Within harmonic transition-state theory on RPBE//rev-vdW-DF2, the surface reaction RhCl(CO)2(ads) + BH2(ads) → Rh(CO)2(ads) + BH2Cl(ads) on Rh(111) (remark: a ligand is bound by another atom than usual) is found to have a log₁₀(k_−1/s⁻¹), reverse step, per site with θ = 1 for each reacting adsorbate, T = 300 °C of 8.5.
the reaction NH3* + F* → NH2* + HF* on Ru(0001) precovered with 11.8 F per nm² (1.02 nm² cell) was studied in harmonic transition-state theory on RPBE//rev-vdW-DF2 (remark: an adsorbed state may be short-lived), where its log₁₀(k_−1/s⁻¹), reverse step, per site with θ = 1 for each reacting adsorbate, T = 300 °C equals 6.8.
the reaction SiH3CH3* → CH3* + SiH3* on Si-terminated TaSi2(10-12) precovered with 7.9 CH3 per nm² (A = 1.53 nm²) was studied in harmonic transition-state theory on RPBE//rev-vdW-DF2 (remark: the surface itself rearranges; the layer rearranges into a higher form than its reference, and a lower one may exist; the layer has a lower arrangement that the search missed; the barrier may be too high, as the path starts above the reactants' lowest state; counts from the reactant's rearranged layer; the top may be too high, as its layer is in a higher form than the reactant's; further bonds break past the saddle), where its log₁₀(k_−1/s⁻¹), reverse step, per site with θ = 1 for each reacting adsorbate, T = 300 °C equals -2.2.
CCHCHCHCHC* → CCHCHCHCC* + H* on Ir(111) precovered with 3.9 N/nm² (A = 1.03 nm²) was studied in harmonic transition-state theory on optB88-vdW//rev-vdW-DF2 (remark: the same calculation in rev-vdW-DF2 missed its lab check on clean surfaces' barriers), where its log₁₀(k_−1/s⁻¹), reverse step, per site with θ = 1 for each reacting adsorbate, T = 300 °C equals 3.1.
the surface reaction HI(ads) → H(ads) + I(ads) on tetragonal WSi2(112) (Si-terminated, O precoverage 14.5 nm⁻²) (A = 1.24 nm²) was studied in harmonic transition-state theory on optB88-vdW//rev-vdW-DF2 (remark: the same calculation in rev-vdW-DF2 missed its lab check on clean surfaces' barriers; the surface itself rearranges; the layer rearranges into a lower form than its reference; the layer has a lower arrangement that the search missed; the barrier may be too high, as the path starts above the reactants' lowest state; the layer rearranges into a higher form than its reference, and a lower one may exist; may include a further rebuilding of the surface), where its log₁₀(k_−1/s⁻¹), reverse step, per site with θ = 1 for each reacting adsorbate, T = 300 °C equals -11.6.
Within harmonic transition-state theory on RPBE//rev-vdW-DF2, HCOOH* → CHOH* + O* on Mo(110) already carrying 10.7 × 10¹⁴ CO/cm² (A = 1.12 nm²) is found to have a log₁₀(k_−1/s⁻¹), reverse step, per site with θ = 1 for each reacting adsorbate, T = 300 °C of 1.0.
the reaction Si2H6* + F* → SiH3SiH2* + HF* on Ru/Si-terminated CsCl-type RuSi(110) precovered with 12.3 F per nm² (A = 0.97 nm²) was studied in harmonic transition-state theory on optB88-vdW//rev-vdW-DF2 (remark: the same calculation in rev-vdW-DF2 missed its lab check on clean surfaces' barriers; the surface itself rearranges; the layer rearranges into a lower form than its reference; a pose with a barely broken bond is lower; an adsorbate has partly split; an adsorbed state may be short-lived; the layer has a lower arrangement that the search missed; may include a further rebuilding of the surface; only an estimate, as no saddle converged), where its log₁₀(k_−1/s⁻¹), reverse step, per site with θ = 1 for each reacting adsorbate, T = 300 °C equals 5.7.
Cp abstraction from adsorbed AlH2Cp, giving adsorbed AlH2 and adsorbed Cp, on Al/Ru-terminated RuAl(110) was studied in harmonic transition-state theory on r2SCAN+rVV10//rev-vdW-DF2 (remark: the same calculation in rev-vdW-DF2 missed its lab check on barriers; only an estimate, as no saddle converged; the slab's lower magnetic state isn't used; further bonds break past the saddle), where its log₁₀(k_−1/s⁻¹), reverse step, per site with θ = 1 for each reacting adsorbate, T = 300 °C equals 8.0 and its log10 of the reaction probability per incident gas molecule at 300 °C equals 0.0.
the reaction Si2H6* → 2 SiH3* on Ni/Si-terminated NiSi(111) precovered with 1.9 (EtCp) per nm² (A = 1.54 nm²) was studied in harmonic transition-state theory on RPBE//rev-vdW-DF2 (remark: the barrier may be far too high, as the top wasn't joined to the reactant; no saddle, as the path falls straight to the products), where its log₁₀(k_−1/s⁻¹), reverse step, per site with θ = 1 for each reacting adsorbate, T = 300 °C equals -8.3.
the reaction W(Cp)* → W(cyclo[CCHCHCHCH])* + H* on W(110) was studied in harmonic transition-state theory on RPBE//rev-vdW-DF2 (remark: an adsorbate's ring lies on the surface, and has nearly left its metal), where its log₁₀(k_−1/s⁻¹), reverse step, per site with θ = 1 for each reacting adsorbate, T = 300 °C equals 7.5.
Within harmonic transition-state theory on r2SCAN+rVV10//rev-vdW-DF2, H loss from Si2H6* to give SiH3SiH2* and H* on the Si-terminated (111) facet of NiSi2 already carrying 15.6 Ni adatoms per nm² (A = 1.15 nm²) (remark: the same calculation in rev-vdW-DF2 missed its lab check on clean surfaces' barriers; the surface itself rearranges) is found to have a log₁₀(k_−1/s⁻¹), reverse step, per site with θ = 1 for each reacting adsorbate, T = 300 °C of 11.4 and a log10 of the reaction probability per incident gas molecule at 300 °C of 0.0.
Within harmonic transition-state theory on rev-vdW-DF2, CH3CH(CH3)O* dissociation to CH3CHCH3* + O* on the Ti5Si3(0001) surface exposing both Si and Ti (remark: this method missed its lab check on barriers; the program warned about an electronic state; an adsorbed atom has sunk below the surface) is found to have a log₁₀(k_−1/s⁻¹), reverse step, per site with θ = 1 for each reacting adsorbate, T = 300 °C of -11.9.
the reaction Mo(PF3)* → Mo* + PF3* on Mo/Si-terminated tetragonal MoSi2(110) was studied in harmonic transition-state theory on r2SCAN+rVV10//rev-vdW-DF2 (remark: the same calculation in rev-vdW-DF2 missed its lab check on barriers; the saddle has no imaginary mode on a rigid slab), where its log₁₀(k_−1/s⁻¹), reverse step, per site with θ = 1 for each reacting adsorbate, T = 300 °C equals 12.1.
Within harmonic transition-state theory on optB88-vdW//rev-vdW-DF2, the reaction SiH2I2* → SiH2I* + I* on Si-terminated PtSi(011) (axes b < a < c) precovered with 17.7 Pt per nm² (1.58 nm² cell) (remark: the same calculation in rev-vdW-DF2 missed its lab check on clean surfaces' barriers; the surface itself rearranges; an adsorbed state may be short-lived; the saddle is mainly another motion than the bond's breaking; further bonds break past the saddle) is found to have a log₁₀(k_−1/s⁻¹), reverse step, per site with θ = 1 for each reacting adsorbate, T = 300 °C of -0.7.
the surface step Si(CH3)(CHCH2)* → SiCHCH2* + CH3* on aluminum/copper-terminated θ-CuAl2(101) was studied in harmonic transition-state theory on RPBE//rev-vdW-DF2, where its log₁₀(k_−1/s⁻¹), reverse step, per site with θ = 1 for each reacting adsorbate, T = 300 °C equals 3.4.
Within harmonic transition-state theory on r2SCAN+rVV10//rev-vdW-DF2, the reaction Pt(Cp)* → Pt(cyclo[CCHCHCHCH])* + H* on Pt(111) (remark: the same calculation in rev-vdW-DF2 missed its lab check on barriers; an adsorbate's ring lies on the surface, and has nearly left its metal; the barrier may be too low, as DFT didn't follow the whole path) is found to have a log₁₀(k_−1/s⁻¹), reverse step, per site with θ = 1 for each reacting adsorbate, T = 300 °C of 8.2.